amorphous HfF4 (a-HfF4), ligand transfer F* + B(CH3)3 → CH3* + BF(CH3)2, which hands CH3 to a top Hf atom (originally bonded to 6 F), simulation cell with a 1.39 nm² cross-section parallel to the surface by r2SCAN+rVV10 (remark: one site of one small amorphous model) -> Bader charge of the reacting F atom at the transition state -0.84 e, Bader charge of the reacting Hf atom at the transition state 2.77 e, Bader charge of the reacting B atom at the transition state 2.14 e, Bader charge of the reacting C atom at the transition state -0.52 e